First-principles data

## tetragonal CaCuAl in I4/mmm
HSE06 results
remark: doubtful: it includes the strain energy of another functional's geometry
formation energy from the elements: -0.25 eV atom⁻¹

## CsAg2YCl6 in R-3
LDA results
formation energy from the elements: -1.68 eV atom⁻¹

## tetragonal CsRbCaCl₄ in I4mm
r²SCAN results
formation energy from the elements: -2.50 eV atom⁻¹

## La4Co3IrGe4 in I-42m
PBEsol results
formation energy from the elements: -0.68 eV atom⁻¹